DFT results

Y2IrTe (yttrium iridium telluride) [R-3m] by r2SCAN+rVV10 -> incompressibility 78 GPa